[DD-PBE0 on HSE06 geometries] ferroelectric orthorhombic HfO2, La-H pair (La_{Hf}–H_{i}), charge +1, spin 1/2, about C1 symmetry, nucleus: Hf with 7 O at 2.02 to 2.24 Å, 2.11 Å from the atom with the most spin (remark: a lower, rearranged state exists; the electron may be partly the host's own): integrated spin magnetization in the atom's Voronoi volume = -0.011 electrons